Calculated properties

Formula, Space group, Method, Remark, Density of states N(E) averaged over approximately EF ± 0.4 eV [states/eV per atom]
tetragonal SnRhIrHf, I-4m2, r2SCAN+D3(BJ)+SOC, doubtful, 0.352